Simulation summary

[r²SCAN+rVV10] AuMgCsS2 (Cmme): effective electron mass in the b direction = 0.38 m_0, electron effective mass me* along the c direction = 0.43 m_0, electron effective mass along the a axis = 0.54 m_0
[r²SCAN+rVV10] C16H6F10N2 (P-1): effective electron mass at 12° to the [110] direction = 4.6 m_0, electron mass 23° off the a-axis = 22 m_0